crystal, symmetry, case, method, remark, "initial-state ΔEB(Ga 2p) w.r.t. perfect crystal (one atom at r = 3.4 Å from defect center, higher-valued of 2 site types at this r) [eV]"
β-Ga2O3, "C2/m, monoclinic", "S(O)–V(O) pair, net charge +2, at one O lattice position having 4 Ga atoms 1.87 to 2.07 Å away and another having 3 Ga atoms 1.84 to 1.94 Å away", DFT (r2SCAN), "such values missed their lab check, which had only other elements", 1.07